## Ta-Nb-W-Mo compound Ta2NbWMo2 (Cmm2), -1% biaxial strain parallel to (100)
r2SCAN results
V/N: 16.5 Å^3/atom

## sodium manganese nickel oxide Na2MnNiO4 (I-4m2)
PBEsol results
V/N: 9.8 Å^3/atom